According to DFT (PBEsol), La4PtNi2Pd (space group Pmm2) has an energy of formation of -0.60 eV per atom.

At the MS1 level, NiLuLiGe (space group F4̄3m, no. 216) shows an energy of formation of -0.57 eV per atom.

At the DFT (PBEsol) level, Zn₅Hg₂S₇ (space group R3m, no. 160) shows an energy of formation of -0.62 eV per atom.

At the rev-vdW-DF2 level, Hf5S2Se8 (space group C2/m) shows an energy of formation of -1.42 eV per atom.

At the HSE06 hybrid DFT level, AlHgSbSe (space group R3m, no. 160) shows an energy of formation of -0.39 eV per atom.

According to r2SCAN meta-GGA, SrTiNiAs2 (space group I-4m2) has an energy of formation of -1.02 eV per atom.

At the DFT-LDA level, GaV₆Ta₄Si (space group P3̄m1, no. 164) (remark: doubtful: it includes the strain energy of another functional's geometry) shows an energy of formation of -0.25 eV per atom.

At the DFT-LDA level, PtSi₂ (space group C2/m, no. 12) (remark: doubtful: it includes the strain energy of another functional's geometry) shows an energy of formation of -0.39 eV per atom.